Q: What does r2SCAN give for Pt substituting for Si in β-MoSi2 (P6222) (1 in 18)?
A: The theoretical gap between filled and empty levels is 0.000 eV.

Q: What does r2SCAN give for tetragonal In4As3Sb (P-4m2, no. 115)?
A: The theoretical gap between filled and empty levels is 0.000 eV.